DFT results

MgPb₄SSe₄ (I4mm, no. 107), (110)-plane biaxial strain: +2.4%; MACE-MPA-0 (machine-learned potential); energy relative to the unstrained cell 8.299 meV/atom; mean in-plane stress, positive in tension 1.743 GPa
titania-II, (001)-plane biaxial strain: -1.5%; PBEsol; energy relative to the unstrained cell 5.644 meV/atom; mean in-plane stress, positive in tension -5.699 GPa
Hg₂STe (P3m1, no. 156), uniaxially strained by +1% along [0001]; PBEsol; energy relative to the unstrained cell 0.501 meV/atom; uniaxial stress, positive in tension 0.606 GPa
Ti₃Nb₂N₅ (R-3m, no. 166), (10-10)-plane biaxial strain: -1.2%; PET-MAD-S 1.6 (machine-learned potential); energy relative to the unstrained cell 3.511 meV/atom; mean in-plane stress, positive in tension -4.784 GPa
calcium hexaboride (Pm-3m, no. 221), uniaxially strained by -1.5% along [001]; LDA; energy relative to the unstrained cell 3.221 meV/atom; uniaxial stress, positive in tension -7.126 GPa
cubic barium titanium oxide (Pm-3m, no. 221), (001)-plane biaxial strain: +1%; PBEsol+U; energy relative to the unstrained cell 2.508 meV/atom; mean in-plane stress, positive in tension 3.308 GPa
LiInW2O8 (C2/c), +3% shear strain between [100] and [010]; PBEsol; energy relative to the unstrained cell 1.221 meV/atom; shear stress 1.121 GPa
Ge₃Si (P-4m2, no. 115), shear strain of +4.5% between the [100] and [001] directions; PET-OMat-S (machine-learned potential); energy relative to the unstrained cell 8.735 meV/atom; shear stress 2.659 GPa
chalcopyrite zinc silicon arsenide, (100)-plane biaxial strain: -3%; PET-MAD-S 1.6 (machine-learned potential); energy relative to the unstrained cell 14.74 meV/atom; mean in-plane stress, positive in tension -3.798 GPa
rock-salt lanthanum arsenide, uniaxially strained by +0.5% along [111]; rSCAN; energy relative to the unstrained cell 0.177 meV/atom; uniaxial stress, positive in tension 0.430 GPa
YSc₄N₅ (Immm, no. 71), (100)-plane biaxial strain: -1%; PET-MAD-S 1.6 (machine-learned potential); energy relative to the unstrained cell 3.293 meV/atom; mean in-plane stress, positive in tension -4.499 GPa
Bi₂RuFeO₆ (R3, no. 146), shear strain of +2.25% between the [1-100] and [0001] directions; PET-OMat-S (machine-learned potential); energy relative to the unstrained cell 0.743 meV/atom; shear stress 0.813 GPa
YSiGeNbS₈ (I-4m2, no. 119), (001) in-plane biaxial strain of -3%, no out-of-plane cell relaxation; PBE; energy relative to the unstrained cell 20.50 meV/atom; mean in-plane stress, positive in tension -5.350 GPa
w-BN (P63mc), +0.8% biaxial strain in the (10-10) plane; non-SCC DFTB (tight binding); energy relative to the unstrained cell 1.784 meV/atom; mean in-plane stress, positive in tension 5.496 GPa
InGa₄AlP₆ (R3, no. 146), (0001)-plane biaxial strain: +1%; MACE-MPA-0 (machine-learned potential); energy relative to the unstrained cell 2.244 meV/atom; mean in-plane stress, positive in tension 1.619 GPa
Sn₂GeTe₃ (P-3m1, no. 164), uniaxially strained by +2% along [0001]; r²SCAN (remark: doubtful); energy relative to the unstrained cell 1.392 meV/atom